Na₂HgSn in F4̄3m, Al replacing Hg, sublattice concentration 1/8 by DFT-PBEsol -> lattice constant a 7.203 Å, mean distance from the doped site to its 8 nearest neighbours 3.090 Å, change in volume per atom -0.022 %
ordered Sn₀.₂₅Si₀.₇₅ in R3m, P replacing Si (next to 4 Si), sublattice concentration 1/21 by SCAN (remark: doubtful: it includes the strain energy of another functional's geometry) -> substitution energy 0.66 eV
Fe₂PtPd in I4/mmm by DFT-PBE -> net magnetic moment 1.66 μB per atom
phenacite-type germanium nitride by SevenNet-0 (machine-learned potential) -> volume 12.7 Å³ per atom
ordered CdTe₀.₅Se₀.₅ in Pmc2₁ by DFT-PBE -> calculated band gap 0.59 eV
ScGaAl₂O₆ in R3, Ge replacing Al (site 2 of 2), sublattice concentration 1/8 by DFT-PBEsol -> lattice constant a 5.024 Å, lattice constant c 13.38 Å, mean distance from the doped site to its 6 nearest neighbours 2.057 Å, change in volume per atom 1.701 %
cadmium iodide, sheet by DFT-HSE06 -> electron affinity 3.63 eV
Bi2OS2, sheet by DFT-r2SCAN -> electron affinity 3.98 eV
tungsten disulfide, neutral S-on-W antisite defect in a sheet, 36-atom host supercell, W-rich regime by DFT (LDA) -> formation energy 7.48 eV
Bi4SeS in P-3m1, neutral Bi vacancy (next to 3 Bi and 3 S), 36-atom cell, from the pure elements by vdW-DF2 (remark: doubtful: it includes the strain energy of another functional's geometry) -> formation energy -0.53 eV
Mg₄Zn₃O₇ in R3̄m by MACE-MPA-0 (machine-learned potential) -> formation energy -2.23 eV per atom
Ga₂Al₂SbAs₃ in P4̄m2, Si replacing Sb, sublattice concentration 1/4 by DFT (LDA) -> calculated widest gap near the Fermi level 0.581 eV, calculated gap between filled and empty levels 0.000 eV